With r2SCAN+rVV10, we obtain for MgBr2 (0001) grown on orthorhombic BaTiO3 (100) a work of separation of 0.27 J/m², a shortest distance across of 3.07 Å and an interface dipole of -0.20 eV.
With r2SCAN+rVV10, we obtain for Fd-3m TiW(111) [bcc (111)] on R-3m KNdTe2(0001) a shortest distance across of 2.93 Å and an interface dipole of 2.55 eV.